First-principles data

Al₄SiO₈ (space group C2/m)
functional: r²SCAN shifted to the HSE06 gap
lowest photon energy with direct absorption coefficient α_dir ≥ 1 μm⁻¹: 7.43 eV
calculated optical absorption onset relative to Eg: 0.80 eV
lowest photon energy with direct absorption coefficient α_dir ≥ 10 μm⁻¹: 8.17 eV
α_direct at λ = 589 nm: 0.00 per μm
photovoltaic efficiency limit of a 0.5 μm film from direct optical transitions: 0.0 %

Fe₂MgCuBa₂F₁₄ (space group C2/c)
functional: r²SCAN+U shifted to the HSE06 gap
lowest photon energy with direct absorption coefficient α_dir ≥ 1 μm⁻¹: 6.49 eV
calculated optical absorption onset relative to Eg: 1.88 eV
lowest photon energy with direct absorption coefficient α_dir ≥ 10 μm⁻¹: 6.72 eV
α_direct at λ = 589 nm: 0.00 per μm
photovoltaic efficiency limit of a 0.5 μm film from direct optical transitions: 0.0 %